ZrNb<sub>3</sub>C<sub>4</sub> in Pm-3m by DFT-r2SCAN -> E<sub>f</sub> -0.72 eV atom⁻¹
Li9Cr2F15 in P-3 by r2SCAN+U -> E<sub>f</sub> -3.14 eV atom⁻¹